Calculated properties

Calculations on ordered Li2Mg0.5Zn0.5Si0.5Ge0.5O4 (Pm, monoclinic) with PBEsol yield a mean electron mass of 0.44 electron masses.
Calculations on InGaAl4P6 (Cm, monoclinic) with PBE+D3 (remark: doubtful) yield a mean electron mass of 0.34 electron masses.